Li2FeMn3O8 (R-3m) by PBE+U -> heat of formation -2.00 eV atom⁻¹
NbTiCrN3 (P3m1, #156), (0001) plane strained biaxially by -3% by PET-OMat-S (machine-learned potential) -> volume per atom 9.5 Å³/atom